4H-SiC [P6_3mc, No. 186], complex of an As-on-Si substitution and a B-on-C substitution, 4H polytype, charge +1, spin 1/2, on the quasi-cubic site of C and the quasi-cubic site of Si, about C1 symmetry, nucleus: Si with 4 C at 1.88 to 1.91 Å, 4.77 Å from the atom with the most spin / r2SCAN on HSE06 geometries (remark: probably depends on the cell's size) / net unpaired spin inside the atomic Voronoi polyhedron: 0.011 electrons
wurtzite AlN, complex of a vacancy on the Al sublattice and a H interstitial, charge state -1, C1 symmetry, close to Cs / DFT-r2SCAN / H–N bond length at the defect: 1.031 Å / d(H···N) from the defect H to the closest acceptor it faces: 2.494 Å / net integrated spin magnetization: 1 Bohr magnetons
amorphous gallium zinc oxide with an atomic Ga:Zn ratio of 1:2, Zn atom (with a share of the trapped electrons; neighbours O at 1.94, 1.98 and 2.00 Å; nearest metal Zn at 2.50 Å; 1.76 Å from the defect) at an O vacancy with one H 3.9 Å away (charge -1; as H on metal; the missing O was bonded to 4 Zn; the metals nearest to the vacant site are Zn at 1.6 Å, Zn at 1.8 Å, Zn at 1.9 Å, Zn at 2.1 Å and Zn at 2.9 Å) / DFT-r2SCAN (remark: such values missed their lab check; a learned potential made the glass; it may ionize in a larger cell; metals trap two of the electrons, and in HSE06 such forms are almost never as stable as charge +1) / ⁶⁷Zn NMR quadrupolar coupling parameter C_Q: 13.1 MHz / η_Q: 0.44
substitutional Ga on the Ti site in amorphous Ti42Si8N50, average over sites / RPBE on r2SCAN geometries (remark: not checked against measurements; a learned potential made the glass; other atoms move most in some hops; only 2 sites gave a value; sites were chosen for an easy hop of the host's atom) / ΔE_a vs Ti self-diffusion, vacancy hop (barrier difference − binding): -0.32 eV
t-ZrO2:Ca (P42/nmc) with 6.25% Ca on the cation sublattice and 3.12% charge-compensating V_O on the O sublattice, in-plane lattice fixed to the polar phase's (001) plane at 0% biaxial strain, most stable orientation of this phase, one Zr30Ca2O62 special quasirandom structure / r2SCAN+rVV10 (remark: the tetragonal cell is distorted, and is tetragonal only on average) / mean Bader charge on Ca atoms: 1.60 e / mean Bader charge on Zr atoms: 2.69 e / mean Bader charge on O atoms: -1.35 e
restructured C54 TiSi2(001) with 5.1 N nm⁻² adsorbed on the initially bare surface, removal of one surface atom as Ti(g), surface area of 1.57 nm² per cell / RPBE//r2SCAN+rVV10 (remark: not checked against measurements; a rebuilt layer, which a real surface needn't reach; an upper bound) / energy of removal at the most favourable site found, using surface ligands where any are needed: 6.97 eV
MoH2Cp2 adsorbed on Mo(110) / optB88-vdW//rev-vdW-DF2 (remark: the same calculation in rev-vdW-DF2 missed its lab check; an adsorbate's ring lies on the surface, and has nearly left its metal; some starts fell apart, so it may be short-lived) / adsorption energy E_ads (negative = bound): -4.42 eV / E_f [reference phases: Mo(s), CH4(g), H2(g)]: 7.36 eV
vacuum-separated HfO2 (111) slab containing 5 cation planes and constructed from the non-centrosymmetric orthorhombic structure (space group Pca2_1), polar c axis, 1 O replaced with Cl (2 Cl per O) on each face of a 45 Å² surface cell / one-shot HSE06 on r2SCAN+rVV10 orbitals and geometries (remark: not checked against measurements; it may have no barrier to the lower form; only metastable) / IE shift vs. bare film (from bulk E_v, avg. of both faces): 0.78 eV